Simulation summary

With PBEsol, we obtain for monoclinic CoNb2O6 (cobalt niobium oxide) in C2/m a maximum local spin moment of 2.490 Bohr magnetons. When ZnS (sphalerite, F-43m) is measured, the band gap is 3.6 eV (at Γ). Calculations on tetragonal ZnS (zinc sulfide) in I4/m with HSE06 yield a calculated band gap of 3.30 eV. With PET-OMat-S (machine-learned potential), we obtain for In2Ge2O7 in Fd-3m (+1.2% uniaxial strain along [110]) an E(ε) − E(0) of 0.854 meV atom⁻¹ and a uniaxial normal stress (compression negative) of 2.055 GPa. Calculations on tetragonal O in P4_2/mnm (at 4 GPa) with r2SCAN+D3(BJ) (remark: doubtful) yield a mean NN distance of 1.220 angstrom. Calculations on orthorhombic NiTaMo4 intermetallic in Cmmm with PBEsol yield a formation energy of 0.11 eV atom⁻¹. Calculations on monoclinic C22H12S2 in P2_1 (at 2 GPa) with rVV10 yield an electron effective mass m* of 1.60 m0. Calculations on orthorhombic Y3GaO6 (yttrium gallium oxide) in Cmc2_1 (+2.4% uniaxial deformation along [100]) with r2SCAN yield an electron effective mass m* of 0.48 m0. Calculations on monoclinic BiI2 (bismuth iodide) in C2/m with M06-SX yield a calculated band gap of 1.48 eV. Calculations on ScNiNS in P4/mmm with r2SCAN-L (remark: doubtful: a missing or small moment may come from starting with too little spin, or none) yield an average DOS within approximately ±0.4 eV of the Fermi level of 0.433 states/eV per atom. With HSE06, we obtain for cubic Sr4Ga6O12S in I-43m ((001) biaxial strain, ε∥ = +2.25%, ε⊥ = 0) a calculated band gap of 3.52 eV. Calculations on trigonal BaCrV2O8 (barium chromium vanadium oxide) in P-3m1 with r2SCAN yield a reflectance at 589 nm of 13.03 %, an index of refraction n for 589 nm light of 2.120, an extinction coefficient at 589 nm of 0.130, an index of refraction n for 193 nm light of 1.962 and an extinction coefficient at 193 nm of 1.046. Calculations on Mg2CdS2Te in Cmc21 (+1.5% biaxial strain in the (001) plane) with HSE06 yield a calculated smallest direct gap of 3.075 eV, an E(ε) − E(0) of 3.025 meV atom⁻¹ and a direction-averaged in-plane stress σip (positive for tension) of 1.252 GPa. With r2SCAN+D3(BJ), we obtain for rhombohedral CaIn2S4 (calcium indium sulfide) in R3m (remark: doubtful) a harmonic mean of the directional hole effective masses of 1.747 m0. With PET-OMat-S+D3(BJ) (machine-learned potential), we obtain for monoclinic Ba2Ca2Zn2AsPBi2 in Cm a volume of 28.7 Å^3/atom. With r2SCAN, we obtain for orthorhombic Cu2CdGeS2Te2 in Ama2 a mass density of 5.453 g/cm3, a mean NN distance of 2.420 angstrom, a lattice constant a of 8.031 angstrom, a unit cell dimension b of 8.315 angstrom and a lattice parameter c of 11.52 angstrom. Calculations on tetragonal Mo2RuCo intermetallic in P4/mmm with r2SCAN+rVV10 yield an average DOS within approximately ±0.2 eV of the Fermi level of 0.818 states/eV per atom and a ⟨vF⟩ of 5.313 10⁵ m/s.